At the transition-state theory on rev-vdW-DF2//r2SCAN+rVV10 (no better than guessing on published processes) level, the initial uptake of MoOF4 after the inhibitor aniline (100 Pa; a full layer wherever it stays) on bare Mo(110) surface versus an amorphous Si3N4 surface with 4.3 NH2 per nm² and 4.3 NH per nm² (precursor supplied at 10 Pa) (remark: this method missed its lab check on sticking probabilities; first steps on ideal surfaces, not a film's selectivity; one patch of a glass that a learned potential made; the limits are for a further step that takes 1 s or no time; the slab has a lower form; this approach missed its lab check on selectivity) shows a lower limit of log10 of the uptake-rate ratio Mo(110)/Si3N4 at 250 °C of -7.9, a lower limit of log10 of the uptake-rate ratio Mo(110)/Si3N4 at 400 °C of -8.2, a lower limit of log10 of the uptake-rate ratio Mo(110)/Si3N4 at 550 °C of -7.2, an upper limit of the log10 uptake-rate ratio Mo(110)/Si3N4 at 250 °C of 0.0, an upper limit of the log10 uptake-rate ratio Mo(110)/Si3N4 at 400 °C of -3.5 and an upper limit of the log10 uptake-rate ratio Mo(110)/Si3N4 at 550 °C of -3.4.